Computed values

Task: estimate the r2SCANh result for KBiSSe [Cm] (remark: doubtful: it includes the strain energy of another functional's geometry).
Answer: E − E(R3m order, 33% unlike pairs) 3.129 meV per atom